At the r2SCAN+rVV10 level, amorphous Si43N31H26 at 1.986 g/cm³ (remark: a learned potential made the glass; this method failed its lab check; its conductivities tend to be low) shows a diffuson thermal conductivity (Allen-Feldman) at 300 K of 0.604 W/(m·K) and a thermal diffusivity κ/(ρc) at 300 K of 0.371 mm²/s. According to r2SCAN+rVV10, amorphous Ge47Se21S32 (remark: a learned potential made the glass; this method failed its lab check; its conductivities tend to be low) has a diffuson thermal conductivity (Allen-Feldman) at 300 K of 0.213 W/(m·K) and a thermal diffusivity κ/(ρc) at 300 K of 0.141 mm²/s. According to r2SCAN+rVV10, amorphous 71.8SiO2·17.6B2O3·10.6ZrO2 (remark: a learned potential made the glass; this method failed its lab check; its conductivities tend to be low) has a diffuson thermal conductivity (Allen-Feldman) at 300 K of 0.705 W/(m·K) and a thermal diffusivity κ/(ρc) at 300 K of 0.422 mm²/s. At the r2SCAN+rVV10 level, amorphous (ZrO2)0.87(TiO2)0.13 (remark: a learned potential made the glass; this method failed its lab check; its conductivities tend to be low) shows a diffuson thermal conductivity (Allen-Feldman) at 300 K of 1.10 W/(m·K) and a thermal diffusivity κ/(ρc) at 300 K of 0.426 mm²/s. According to r2SCAN+rVV10, amorphous 47.1La2O3·52.9SrO (remark: a learned potential made the glass; this method failed its lab check; its conductivities tend to be low) has a diffuson thermal conductivity (Allen-Feldman) at 300 K of 0.683 W/(m·K) and a thermal diffusivity κ/(ρc) at 300 K of 0.350 mm²/s. At the r2SCAN+rVV10 level, amorphous Hf0.36Al0.35Zr0.29O0.951N0.583 (remark: a learned potential made the glass; this method failed its lab check; its conductivities tend to be low) shows a diffuson thermal conductivity (Allen-Feldman) at 300 K of 0.859 W/(m·K) and a thermal diffusivity κ/(ρc) at 300 K of 0.354 mm²/s. According to r2SCAN+rVV10, amorphous 46Al2O3·54ZrO2 (remark: a learned potential made the glass; this method failed its lab check; its conductivities tend to be low) has a diffuson thermal conductivity (Allen-Feldman) at 300 K of 1.16 W/(m·K) and a thermal diffusivity κ/(ρc) at 300 K of 0.462 mm²/s. At the r2SCAN+rVV10 level, amorphous Y63Sc21Zr9Hf7 oxynitride with 25% N (remark: a learned potential made the glass; this method failed its lab check; its conductivities tend to be low) shows a diffuson thermal conductivity (Allen-Feldman) at 300 K of 0.906 W/(m·K) and a thermal diffusivity κ/(ρc) at 300 K of 0.396 mm²/s. At the r2SCAN+rVV10 level, amorphous B78C13H9 (at.%, ρ = 2.095 g/cm³) (remark: a learned potential made the glass; this method failed its lab check; its conductivities tend to be low) shows a diffuson thermal conductivity (Allen-Feldman) at 300 K of 1.32 W/(m·K) and a thermal diffusivity κ/(ρc) at 300 K of 0.547 mm²/s. According to r2SCAN+rVV10, amorphous Ge25Te75 (remark: a learned potential made the glass; this method failed its lab check; its conductivities tend to be low) has a diffuson thermal conductivity (Allen-Feldman) at 300 K of 0.128 W/(m·K) and a thermal diffusivity κ/(ρc) at 300 K of 0.110 mm²/s. At the r2SCAN+rVV10 level, amorphous Si22B27N27H24 (at.%, ρ = 2.616 g/cm³) (remark: a learned potential made the glass; the glass is under strong stress; this method failed its lab check; its conductivities tend to be low) shows a diffuson thermal conductivity (Allen-Feldman) at 300 K of 1.06 W/(m·K) and a thermal diffusivity κ/(ρc) at 300 K of 0.479 mm²/s. According to r2SCAN+rVV10, amorphous 29.4Al2O3·52.9HfO2·17.6Ta2O5 (remark: a learned potential made the glass; this method failed its lab check; its conductivities tend to be low) has a diffuson thermal conductivity (Allen-Feldman) at 300 K of 0.831 W/(m·K) and a thermal diffusivity κ/(ρc) at 300 K of 0.338 mm²/s.